First-principles data

## RbLi5O6 (Imm2)
PBEsol results
calculated band gap: 1.9 eV

## Ti4N (Cmmm, no. 65)
PET-OMat-S (machine-learned potential) results
volume per atom: 15 Å^3/atom

## CuLi2AsS4 (I-42m, no. 121)
MACE-MPA-0 (machine-learned potential) results
G_VRH: 17.63 GPa
modulus of elasticity (Hill average): 45.92 GPa
C11: 54.09 GPa
C12: 35.10 GPa
C13: 29.65 GPa
C33: 52.63 GPa

## CsInF2Cl2 (P4/mmm)
PET-MAD-S 1.6 (machine-learned potential) results
volume per atom: 25 Å^3/atom

## InAl5 (Pmmm)
HSE06 results
calculated band gap: 0.0 eV

## ordered Mg0.25Zn0.75S0.75Te0.25 (P3m1, no. 156)
evGW@r²SCAN results
calculated minimum direct energy gap: 1.841 eV

## PtSnS4 (P2/m, no. 10)
HSE06 results
calculated band gap: 0.5 eV

## Pd2CuAs (Fm-3m)
LDA results
volume per atom: 14 Å^3/atom

## NiMn2CoFe2 (P4mm, no. 99)
r2SCAN results
remark: without LO-TO splitting
highest phonon wavenumber at q = 0 (without LO–TO splitting): 299 cm⁻¹

## In2CaTe4 (Cccm, no. 66)
HSE03+SOC results
calculated band gap: 1.3 eV

## L12 TiPd3 (Pm-3m), +0.75% biaxial strain in the (111) plane
HSE06 results
avg. Fermi velocity vF: 3.104 10⁵ m/s
strain energy: 1.995 meV/atom
mean in-plane stress σ∥ (positive = tensile): 2.819 GPa

## BiMgAg (C2/m, no. 12)
PBEsol results
lowest ω_opt(Γ) (< 0 if imaginary): 33.10 cm⁻¹

## NdBaN (P4/nmm, no. 129)
PBEsol results
net magnetic moment μ: 1.1 μ_B/atom

## LiI (lithium iodide) (P-3m1, no. 164), under uniaxial strain of +0.5% in the [1-100] direction
vdW-DF2 results
lowest ω_opt(Γ) (< 0 if imaginary): 45.73 cm⁻¹

## Bi6Ga5In (P3m1, no. 156), (0001)-plane biaxial strain: -2%
HSE06 results
calculated band gap: 0.0 eV

## ordered Ga0.5Al0.5As0.5Sb0.5 (P3m1, no. 156)
r2SCAN results
remark: doubtful: two programs disagree under PBEsol
phonon thermal conductivity along the c-axis at 300 K: 27.50 W m⁻¹ K⁻¹